Computed values

Task: estimate the hybrid DFT (HSE06) result for wolframite-type nickel molybdate (space group P2/c) (remark: not the ground state).
Answer: shortest Ni nearest-neighbour distance 2.042 Å and distance from Ni to its farthest first-shell neighbor 2.111 Å